Q: What does r2SCAN+U give for tetragonal Ra2NbVO6 (I4/mmm, no. 139)?
A: The computed least direct gap is 0.72 eV and the computed band gap with spin-orbit coupling is 0.64 eV.

Q: What does r2SCAN+rVV10 give for orthorhombic SrSn2Se4 (Cmcm, no. 63)?
A: The field gradient Vzz (Sr) is 4.71 ×10²¹ V/m², the field gradient's asymmetry (Sr) is 0.35, the quadrupole coupling size (Sr) is 34.8 MHz, the highest NQR line (Sr) is 5.74 MHz, the field gradient Vzz (Sn) is -7.77 ×10²¹ V/m² and the field gradient's asymmetry (Sn) is 0.05.

Task: estimate the r2SCAN result for Rh2GeBi (Pmc21).
Answer: reflectance (450 nm) 50 %, reflectance (550 nm) 53 %, reflectance (633 nm) 56 % and reflectance (650 nm) 56 %

Task: estimate the r2SCAN result for Sc5Pd4Au (P4/mmm).
Answer: interband ε2 (3 eV) 4.8 and interband ε2 (5 eV) 13